First-principles data

H atom transfer from adsorbed CH3NC(CH3)N to the Al-terminated NiAl(100) surface, leaving CH3NC(CH2)N*
functional: optB88-vdW//rev-vdW-DF2
remark: not checked against measurements
ΔE of reaction with adsorbates at infinite separation: -0.59 eV

clean Si(001)-(2×1) surface, reaction B2H6(g) → BH3* + BH3* (dissociative adsorption; the two halves go to opposite ends of two neighbouring dimers) at whichever two nearby dimer atoms give the lowest path (bare Si and bare Si), 2.36 nm² supercell
functional: rev-vdW-DF2//r²SCAN+rVV10
remark: not checked against measurements
product energy referenced to the separated reactants: -1.20 eV